PBEsol run on LaPtIn3 (space group I4mm, tetragonal), +2% biaxial strain parallel to (001), zero out-of-plane strain finished: lowest ω_opt(Γ) (< 0 if imaginary) = 23.40 cm⁻¹
r2SCAN+D3(BJ) run on Li2InGaTe4 (space group I-4) finished: lowest ω_opt(Γ) (< 0 if imaginary) = 46.79 cm⁻¹, orientationally averaged electronic relative permittivity εr,∞ = 6.559, polarization-averaged long-wavelength refractive index = 2.561, birefringence Δn (ne − no) = 0.094
PBEsol run on NaBrF2 (space group P63/mmc, hexagonal) finished: lowest ω_opt(Γ) (< 0 if imaginary) = -32.53 cm⁻¹, orientationally averaged electronic relative permittivity εr,∞ = 2.439, polarization-averaged long-wavelength refractive index = 1.562
r2SCAN run on CsRb2Ir3S6 (space group Cm, monoclinic), +2% biaxial strain parallel to (001), zero out-of-plane strain finished: lowest ω_opt(Γ) (< 0 if imaginary) = 66.81 cm⁻¹
rev-vdW-DF2 run on Ca2BiSb2 (space group Immm, orthorhombic), -1.2% (100) biaxial strain finished: lowest ω_opt(Γ) (< 0 if imaginary) = 40.01 cm⁻¹
PBEsol run on YAu3P (space group P4mm, tetragonal) finished: lowest ω_opt(Γ) (< 0 if imaginary) = 66.53 cm⁻¹
PET-OMat-S (machine-learned potential) run on MoTaNb2W4 (space group C2/m) finished: lowest ω_opt(Γ) (< 0 if imaginary) = 136.5 cm⁻¹
r2SCAN+D3(BJ) run on RbK2ScCl6 (space group R-3) finished: lowest ω_opt(Γ) (< 0 if imaginary) = 60.01 cm⁻¹, orientationally averaged electronic relative permittivity εr,∞ = 2.484, polarization-averaged long-wavelength refractive index = 1.576, birefringence Δn (ne − no) = 0.013
PET-OMat-S (machine-learned potential) run on MnRuNiAl (space group F-43m, cubic) finished: lowest ω_opt(Γ) (< 0 if imaginary) = 192.6 cm⁻¹
HSE06 run on Be3MgSeTe3 (space group R3m, rhombohedral), -1.6% axial strain in the [0001] direction finished: lowest ω_opt(Γ) (< 0 if imaginary) = 37.81 cm⁻¹
PBEsol run on ordered Ge0.375Si0.625 (space group R3m, rhombohedral), +1.6% axial strain in the [0001] direction finished: lowest ω_opt(Γ) (< 0 if imaginary) = 59.23 cm⁻¹
r2SCAN run on ordered Ga0.25Al0.75P0.5As0.5 (space group Pmm2, orthorhombic), under 1.5 GPa finished: lowest ω_opt(Γ) (< 0 if imaginary) = 88.30 cm⁻¹, direction-averaged lattice contribution to the thermal conductivity at room temperature = 43.03 W/(m·K), isotropic average of the lattice thermal conductivity tensor at room temperature in the absence of isotopic disorder = 43.53 W/(m·K)
PBEsol run on HgSnBiP (space group I212121), on the lattice of HgSnBiAs finished: lowest ω_opt(Γ) (< 0 if imaginary) = 18.65 cm⁻¹
PBEsol run on anatase-type zirconia (space group I41/amd, tetragonal) finished: lowest ω_opt(Γ) (< 0 if imaginary) = 123.1 cm⁻¹, orientationally averaged electronic relative permittivity εr,∞ = 4.476, polarization-averaged long-wavelength refractive index = 2.116, birefringence Δn (ne − no) = -0.048 [measured: ZrO2 (baddeleyite, P21/c): size of the birefringence = 0.07 (greatest minus least index); ZrO2 (phase not stated): electronic permittivity = 4.8 (from refractive index squared), refractive index = 2.19]
PET-OMat-S+D3(BJ) (machine-learned potential) run on AgGeP (space group R3m), on the lattice of AgSiP finished: lowest ω_opt(Γ) (< 0 if imaginary) = 45.72 cm⁻¹
HSE06 run on LiCuGa2Se4 (space group I-42m) finished: lowest ω_opt(Γ) (< 0 if imaginary) = 71.79 cm⁻¹
rVV10 run on PtSe2Br6 (space group P-1, triclinic) finished: lowest ω_opt(Γ) (< 0 if imaginary) = 37.50 cm⁻¹
PET-MAD-S 1.6 (machine-learned potential) run on Ti3RuAl2N2 (space group P3m1, trigonal) finished: lowest ω_opt(Γ) (< 0 if imaginary) = 81.77 cm⁻¹
GAM run on CdAlPSe (space group R3m) finished: lowest ω_opt(Γ) (< 0 if imaginary) = 68.21 cm⁻¹
HSE06 run on AgAuSn (space group I4mm, tetragonal) finished: lowest ω_opt(Γ) (< 0 if imaginary) = 68.76 cm⁻¹
PBEsol run on ordered Zn0.5Hg0.5GeO3 (space group R3, rhombohedral) finished: lowest ω_opt(Γ) (< 0 if imaginary) = 96.15 cm⁻¹
HSE06 run on fluorite-type PtGa2 finished: lowest ω_opt(Γ) (< 0 if imaginary) = 163.4 cm⁻¹
r2SCAN run on HfPt2Ga (space group P63/mmc, hexagonal) finished: lowest ω_opt(Γ) (< 0 if imaginary) = 61.84 cm⁻¹
PET-OMAD-S (machine-learned potential) run on InB3N3As (space group P3m1) finished: lowest ω_opt(Γ) (< 0 if imaginary) = 10.43 cm⁻¹
HSE06 run on MgCd2HgTe4 (space group Pm), at 2 GPa finished: lowest ω_opt(Γ) (< 0 if imaginary) = 20.82 cm⁻¹
PET-OMAD-S (machine-learned potential) run on Ag3IrAu2 (space group P4/mmm, tetragonal) finished: lowest ω_opt(Γ) (< 0 if imaginary) = 42.71 cm⁻¹
PET-OMat-S (machine-learned potential) run on Cu2Al3 (space group P-3m1, trigonal) finished: lowest ω_opt(Γ) (< 0 if imaginary) = 117.4 cm⁻¹
r2SCAN+D3(BJ) run on rhombohedral antimony telluride, +1.6% axial strain in the [1-100] direction finished: lowest ω_opt(Γ) (< 0 if imaginary) = 47.50 cm⁻¹
r2SCAN run on SrPbHgO2ICl (space group Cm, monoclinic) finished: lowest ω_opt(Γ) (< 0 if imaginary) = 52.72 cm⁻¹
PBEsol run on CdInGaSe2Te2 (space group C2, monoclinic), under 3 GPa finished: lowest ω_opt(Γ) (< 0 if imaginary) = 47.31 cm⁻¹
PBEsol run on full-Heusler MnRh2Ti finished: lowest ω_opt(Γ) (< 0 if imaginary) = 187.8 cm⁻¹
r2SCAN run on ScCuS2 (space group P3m1, trigonal) finished: lowest ω_opt(Γ) (< 0 if imaginary) = 100.4 cm⁻¹, orientationally averaged electronic relative permittivity εr,∞ = 9.344, polarization-averaged long-wavelength refractive index = 3.057